transition-state theory on r2SCAN+rVV10 gives the reaction O-H* + Hf(NMe2)4 → O-Hf(NMe2)3* + HNMe2 (Hf(NMe2)4 = tetrakis(dimethylamido)hafnium) at a full inhibitor layer of 1,3-diisopropylimidazol-2-ylidene (bound by IiPr + H* → C9H17N2*; 0.7 per nm²) on a-SiO₂ (4.1 OH/nm²) (cell footprint 1.45 nm², gas pressure set to 10 Pa) (remark: not checked against measurements; from a constrained structure, not a true saddle; one patch of a glass that a learned potential made; the slab has a lower form; with estimated vibrations) an Arrhenius Ea of the reaction from the adsorbed state at 250 °C of 0.33 eV, a log10(ν / s⁻¹) of the reaction out of the adsorbed state at 250 °C of 13.1, a log10 of the surface reaction rate constant relative to the adsorbed state, k in s⁻¹, T = 250 °C of 9.9, a base-10 logarithm of the reverse rate coefficient in s⁻¹ at 250 °C of 2.7 and a log10 of the reaction probability per surface collision at 250 °C of 0.0.